(10-10) Sc6RuGa2 surface (P-62m, no. 189), 6.6 Å thick film by r²SCAN => DOS within ~0.2 eV of EF 1.274 states/eV per atom
ScSbSe, (110) film, about 11 Å thick (on the ordered crystal's own axes) by DFT-LDA => DOS within ~0.2 eV of EF 0.447 states/eV per atom
(0001) RbMo3Se3 surface (P6_3/m, no. 176), 8.9 Å thick film by r²SCAN+D3(BJ)-ATM => ionization potential 4.49 eV
RuPt (R-3m) by GGA-PBEsol => volume 14.2 Å³/atom
(11-20) Nb2CuC MAX phase surface, 7.8 Å thick film by r²SCAN => ⟨dNN⟩ 2.175 Å, film thickness t from the outermost nuclear positions 6.237 Å, minimum nearest-neighbour distance 2.067 Å
MgZn4S4Se (Imm2, no. 44), Mg-site Al, 1/5 substitution by r²SCAN => substitution energy E_sub 2.57 eV
AlGeTe3 (Cmc21), sheet, 1 layer by r²SCAN+rVV10 => DOS within ~0.2 eV of EF 0.395 states/eV per atom
ScTiIrNi (F-43m), (110) surface, 4.4 Å film by r²SCAN+rVV10 => DOS within ~0.2 eV of EF 0.936 states/eV per atom